Simulation summary

Crystal  Symmetry  Case  experiment  Functional  Remark  Surface energy [J/m2]
trigonal In2NP  P3m1  (11-20) surface, 3.9 Å film  -  MACE-MPA-0+D3(BJ) (machine-learned potential)  -  0.69
B1 potassium fluoride  -  (001) surface, 10.8 Å film  -  PBEsol  -  0.26
tetragonal BaSrHf2O6  I-42m  (100) surface, 8.8 Å film  -  vdW-DF-C09  doubtful: it includes the strain energy of another functional's geometry  1.61
hexagonal CoAg  P63/mmc  (10-10) surface, 6.9 Å film  -  EAM (force field)  -  1.08
Hf2S  P63/mmc  (10-10) surface, 5.8 Å film  -  PBEsol  -  2.22
Ta2W2TiC5  I4/mmm  (110) surface, 4.4 Å film  -  r2SCAN  doubtful: it includes the strain energy of another functional's geometry  1.49
trigonal BeGeAs2  P3m1  (11-20) surface, 7.6 Å film  -  PET-MAD-S 1.6 (machine-learned potential)  -  0.74
TaGe2  P6222  (0001) surface, 13.5 Å film  -  PET-OMat-S (machine-learned potential)  -  1.48
ZrTiO4  Pmma  (100) surface, 5.8 Å film  -  PBEsol  -  0.84
Ni (nickel)  -  (001) surface, 8.7 Å film  Ni (Fm-3m): mean surface energy = 1.81 J/m² (solid-vapor, at the melting point)  PBE  doubtful: it includes the strain energy of another functional's geometry  2.21
rhombohedral CdInAlO4  R3m  (11-20) surface, 5.0 Å film  -  WC  doubtful: it includes the strain energy of another functional's geometry  1.20
quartz-type germania  -  (0001) surface, 5.7 Å film  -  PBEsol  -  1.73
monoclinic TiNbGe2Si2  C2  (100) surface, 8.5 Å film  -  PBEsol  -  1.90
orthorhombic ordered Ge0.5Si0.5O2  C2221  (110) surface, 15.0 Å film  -  PBE  doubtful: it includes the strain energy of another functional's geometry  0.98
trigonal ordered Hf0.5Ti0.5N  P-3m1  (10-10) surface, 7.9 Å film  -  RPBE  doubtful: it includes the strain energy of another functional's geometry  1.57
rock-salt tin monoselenide  Fm-3m  (001) surface, 12.0 Å film  -  PBEsol  doubtful: it includes the strain energy of another functional's geometry  0.19
trigonal SnO2 (stannic oxide)  P3221  (0001) surface, 6.3 Å film  -  r2SCAN  -  1.04
Au (gold)  -  (111) surface, 12.0 Å film  Au (Fm-3m): mean surface energy = 1.35 J/m² (solid-vapor)  PBE  -  0.75
InAlN2  R-3m  (10-10) surface, 3.6 Å film  -  PBE  -  1.72
orthorhombic magnesium silicon nitride  Pna21  (010) surface, 12.9 Å film  -  PBEsol  -  2.13
CsCl-type LiAg  Pm-3m  (110) surface, 8.8 Å film  -  PBE+D3  doubtful: it includes the strain energy of another functional's geometry  1.08
monoclinic AlBP2  Cm  (010) surface, 8.3 Å film  -  WC  doubtful: it includes the strain energy of another functional's geometry  0.82
β-bismuth fluoride  -  (010) surface, 10.8 Å film  -  PBE+D3  doubtful: it includes the strain energy of another functional's geometry  0.52
trigonal PtSeTe  P3m1  (11-20) surface, 7.8 Å film  -  PBE  -  0.77
orthorhombic RbO  Immm  (100) surface, 10.4 Å film  -  SevenNet-l3i5 (machine-learned potential)  -  0.37
Nb  Im-3m  (110) surface, 14.0 Å film  Nb (Im-3m): mean surface energy = 2.21 J/m² (at melting point, in vacuum, zero creep)  PBEsol  doubtful: it includes the strain energy of another functional's geometry  2.31
Pd (palladium)  -  (111) surface, 9.0 Å film  Pd (fcc, Fm-3m): mean surface energy = 2.1 J/m²  MEAM (force field)  -  1.43
ScInN2  P4/mmm  (110) surface, 9.1 Å film  -  PET-OMAD-S (machine-learned potential)  -  1.04
chalcopyrite magnesium silicon arsenide  -  (110) surface, 4.2 Å film  -  PBEsol  -  0.62
wurtzite ZnSe  P63mc  (10-10) surface, 3.4 Å film  ZnSe (F-43m): surface energy = 0.6 J/m² ((110) face, fracture energy, fracture experiments)  LDA  -  0.41
trirutile magnesium tantalate  -  (001) surface, 9.2 Å film  -  PET-OMat-S+D3(BJ) (machine-learned potential)  -  2.21
delta-H4NBr  -  (110) surface, 11.2 Å film  -  PET-OMAD-S+D3(BJ) (machine-learned potential)  -  0.28